r2SCAN gives Li2NiP2 (space group P4/mbm) an ε_2^inter(3 eV) of 14 and an ε_2^inter(5 eV) of 7.2.
r2SCAN gives SrZn4Sn3 (space group P4/mmm, no. 123) an ε_2^inter(0.5 eV) of 48, an ε_2^inter(0.75 eV) of 41, an ε_2^inter(1 eV) of 35, an ε_2^inter(1.25 eV) of 41, an ε_2^inter(1.5 eV) of 26 and an ε_2^inter(2 eV) of 17.
r2SCAN predicts that YRh (space group Cmcm, no. 63) has an ε_2^inter(0.5 eV) of 51, an ε_2^inter(0.75 eV) of 48, an ε_2^inter(1 eV) of 45, an ε_2^inter(1.25 eV) of 37, an ε_2^inter(1.5 eV) of 32 and an ε_2^inter(2 eV) of 25.
r2SCAN predicts that Mg11Rh2 (space group I-43m, no. 217) has an ε_2^inter(3 eV) of 11 and an ε_2^inter(5 eV) of 2.8.
r2SCAN gives LiPd2Al4 (space group R-3m, no. 166) an ε_2^inter(3 eV) of 12 and an ε_2^inter(5 eV) of 5.8.
r2SCAN predicts that Sc8As3P3S (space group R-3m, no. 166) has an ε_2^inter(0.5 eV) of 44, an ε_2^inter(0.75 eV) of 20, an ε_2^inter(1 eV) of 11, an ε_2^inter(1.25 eV) of 14, an ε_2^inter(1.5 eV) of 14 and an ε_2^inter(2 eV) of 11.
r2SCAN+rVV10 predicts that Y8Te3Se3S (space group R-3m, no. 166) has an ε_2^inter(0.5 eV) of 82, an ε_2^inter(0.75 eV) of 38, an ε_2^inter(1 eV) of 24, an ε_2^inter(1.25 eV) of 19, an ε_2^inter(1.5 eV) of 15 and an ε_2^inter(2 eV) of 11.
r2SCAN gives ordered Ca4As0.5P2.5 (space group I-4, no. 82) an ε_2^inter(0.5 eV) of 42, an ε_2^inter(0.75 eV) of 9.1, an ε_2^inter(1 eV) of 5.8, an ε_2^inter(1.25 eV) of 4.2, an ε_2^inter(1.5 eV) of 1.3 and an ε_2^inter(2 eV) of 0.25.
r2SCAN gives La3Ni4Sb4 (space group Immm, no. 71) an ε_2^inter(0.5 eV) of 50, an ε_2^inter(0.75 eV) of 30, an ε_2^inter(1 eV) of 21, an ε_2^inter(1.25 eV) of 23, an ε_2^inter(1.5 eV) of 18 and an ε_2^inter(2 eV) of 12.
r2SCAN gives VNi2Pd (space group I4/mmm) an ε_2^inter(3 eV) of 19 and an ε_2^inter(5 eV) of 5.9.
r2SCAN predicts that MnNi8 (space group I4/mmm, no. 139) has an ε_2^inter(0.5 eV) of 61, an ε_2^inter(0.75 eV) of 38, an ε_2^inter(1 eV) of 32, an ε_2^inter(1.25 eV) of 27, an ε_2^inter(1.5 eV) of 26 and an ε_2^inter(2 eV) of 26.
r2SCAN gives Ca3InN (space group Pm-3m, no. 221) an ε_2^inter(0.5 eV) of 22, an ε_2^inter(0.75 eV) of 8.7, an ε_2^inter(1 eV) of 5.8, an ε_2^inter(1.25 eV) of 4.8, an ε_2^inter(1.5 eV) of 5.6 and an ε_2^inter(2 eV) of 6.2.
r2SCAN gives Li2Mg2RhPdZn2 (space group P-4m2, no. 115) an ε_2^inter(0.5 eV) of 68, an ε_2^inter(0.75 eV) of 31, an ε_2^inter(1 eV) of 27, an ε_2^inter(1.25 eV) of 21, an ε_2^inter(1.5 eV) of 13 and an ε_2^inter(2 eV) of 8.4.
r2SCAN gives Ta2NbRu (space group Fm-3m) an ε_2^inter(0.5 eV) of 62, an ε_2^inter(0.75 eV) of 66, an ε_2^inter(1 eV) of 61, an ε_2^inter(1.25 eV) of 54, an ε_2^inter(1.5 eV) of 41 and an ε_2^inter(2 eV) of 27.
r2SCAN gives Ti3Fe4Zn (space group P4/mmm, no. 123) an ε_2^inter(0.5 eV) of 75, an ε_2^inter(0.75 eV) of 51, an ε_2^inter(1 eV) of 35, an ε_2^inter(1.25 eV) of 25, an ε_2^inter(1.5 eV) of 18 and an ε_2^inter(2 eV) of 17.
r2SCAN predicts that Pd2AuGa (space group P4/mmm, no. 123) has an ε_2^inter(0.5 eV) of 37, an ε_2^inter(0.75 eV) of 29, an ε_2^inter(1 eV) of 36, an ε_2^inter(1.25 eV) of 60, an ε_2^inter(1.5 eV) of 54 and an ε_2^inter(2 eV) of 29.
r2SCAN predicts that Nb2BN (space group Cmcm, no. 63) has an ε_2^inter(3 eV) of 18 and an ε_2^inter(5 eV) of 9.2.
r2SCAN gives Ca2Pt5Be4 (space group Fmmm) an ε_2^inter(3 eV) of 7.5 and an ε_2^inter(5 eV) of 4.9.
r2SCAN gives CaSc2AlO (space group P4/mmm) an ε_2^inter(3 eV) of 11 and an ε_2^inter(5 eV) of 4.0.
r2SCAN gives MgIrGe (space group Pnma, no. 62) an ε_2^inter(0.5 eV) of 33, an ε_2^inter(0.75 eV) of 22, an ε_2^inter(1 eV) of 13, an ε_2^inter(1.25 eV) of 13, an ε_2^inter(1.5 eV) of 16 and an ε_2^inter(2 eV) of 20.
r2SCAN gives Y3Os8B6 (space group Fmmm) an ε_2^inter(3 eV) of 13 and an ε_2^inter(5 eV) of 9.0.
r2SCAN gives ZrNi2P2 (space group I4/mmm, no. 139) an ε_2^inter(3 eV) of 14 and an ε_2^inter(5 eV) of 7.8.
r2SCAN predicts that YPd4Sn6 (space group I-42m, no. 121) has an ε_2^inter(3 eV) of 13 and an ε_2^inter(5 eV) of 6.6.
r2SCAN predicts that Ra2LuPoO6 (space group Fm-3m) has an ε_2^inter(0.5 eV) of 0.00, an ε_2^inter(0.75 eV) of 0.00, an ε_2^inter(1 eV) of 0.00, an ε_2^inter(1.25 eV) of 0.00, an ε_2^inter(1.5 eV) of 0.05 and an ε_2^inter(2 eV) of 2.8.
r2SCAN gives TiMnRu2 (space group Fm-3m, no. 225) an ε_2^inter(0.5 eV) of 89, an ε_2^inter(0.75 eV) of 70, an ε_2^inter(1 eV) of 54, an ε_2^inter(1.25 eV) of 37, an ε_2^inter(1.5 eV) of 28 and an ε_2^inter(2 eV) of 27.
r2SCAN predicts that HfTiCAs (space group P-6m2, no. 187) has an ε_2^inter(3 eV) of 14 and an ε_2^inter(5 eV) of 11.
r2SCAN predicts that LaCuAsP (space group Imm2, no. 44) has an ε_2^inter(3 eV) of 16 and an ε_2^inter(5 eV) of 8.0.
r2SCAN gives ScMg3Pd12 (space group P4/mmm, no. 123) an ε_2^inter(0.5 eV) of 69, an ε_2^inter(0.75 eV) of 39, an ε_2^inter(1 eV) of 23, an ε_2^inter(1.25 eV) of 17, an ε_2^inter(1.5 eV) of 17 and an ε_2^inter(2 eV) of 19.
r2SCAN predicts that VMn2Ru (space group F-43m, no. 216) has an ε_2^inter(3 eV) of 19 and an ε_2^inter(5 eV) of 11.
r2SCAN gives BaPdAgGe2 (space group I-4m2, no. 119) an ε_2^inter(0.5 eV) of 33, an ε_2^inter(0.75 eV) of 21, an ε_2^inter(1 eV) of 13, an ε_2^inter(1.25 eV) of 12, an ε_2^inter(1.5 eV) of 13 and an ε_2^inter(2 eV) of 10.
r2SCAN predicts that Y6Ni2Ir (space group Immm, no. 71) has an ε_2^inter(3 eV) of 12 and an ε_2^inter(5 eV) of 6.0.
r2SCAN gives V12Rh3Ga (space group Pmmm, no. 47) an ε_2^inter(0.5 eV) of 115, an ε_2^inter(0.75 eV) of 98, an ε_2^inter(1 eV) of 72, an ε_2^inter(1.25 eV) of 56, an ε_2^inter(1.5 eV) of 49 and an ε_2^inter(2 eV) of 39.